Within r2SCAN, GaN (space group P63mc) (wurtzite structure, under a constant hydrostatic tension of 2 GPa, in tension along [0001], other stresses relaxed, stress and strain counted from the hydrostatic state) (remark: on a k-mesh that may miss the band edges) is found to have a calculated band gap (at 0% tensile strain) of 2.23 eV, a calculated band gap (at 1% tensile strain) of 2.14 eV, a calculated band gap (at 2.5% tensile strain) of 2.00 eV, a calculated band gap (at 5% tensile strain) of 1.74 eV, a calculated band gap (at 7.5% tensile strain) of 1.45 eV and a calculated band gap (at 10% tensile strain) of 1.18 eV. the Σ9 (114)[1-10] symmetric tilt grain boundary in diamond-cubic Ge was studied in HSE06 (remark: from thin grains and few k-points, so it can be tenths of an eV off; a lower structure may exist; may depend on the cell's size; the boundary is a wide layer), where its calculated band gap equals 1.20 eV, its highest occupied level relative to the bulk valence band maximum equals -0.36 eV and its lowest empty level relative to the bulk conduction band minimum equals 0.14 eV. Within r2SCAN, decohesion at a (111) layer of interstitial copper atoms in Si (space group Fd-3m, no. 227) (1.95 Cu per nm² or 1 per 4 primitive cells of the plane, neutral cell, cut between atomic planes 2.36 Å apart, with Cu in the crystal before cleaving) (remark: on a k-mesh that may miss the band edges) is found to have a calculated band gap (with any defect levels) of 0.00 eV. the Σ = 3 [1-10] (11-1)//(-1-15) asymmetrical tilt boundary in NaCl-type MgO was studied in PBEsol (remark: from thin grains and few k-points, so it can be tenths of an eV off; the two grains' band edges are offset, which narrows the gap), where its calculated band gap equals 2.79 eV. An ordered substitutional alloy with Be occupying 1/8 of the Ga sites in GaAs (space group F-43m, no. 216) (neutral Ga7BeAs8 cell of symmetry F-43m, in shear on (111) along [11-2], other stresses relaxed) was studied in HSE06 on r2SCAN geometries (remark: on a coarse k-mesh that may miss the band edges), where its band gap (from the highest filled to the lowest empty level, so zero if the guest adds carriers, at r2SCAN's highest stress) equals 0.00 eV. SiC (space group P63mc) (4H polytype, in biaxial tension in (11-20), equal strains in the plane, free along its normal) was studied in r2SCAN (remark: on a coarse k-mesh that may miss the band edges), where its band gap (at r2SCAN's highest stress) equals 1.63 eV. Within HSE06 on r2SCAN geometries, AlAs (space group F-43m) (in shear on (111) along [11-2], other stresses relaxed) (remark: on a coarse k-mesh that may miss the band edges) is found to have a band gap (at r2SCAN's highest stress) of 0.00 eV. C (space group Fd-3m) (in hydrostatic tension) was studied in HSE06 on r2SCAN geometries (remark: on a coarse k-mesh that may miss the band edges), where its band gap (at r2SCAN's highest stress) equals 4.11 eV.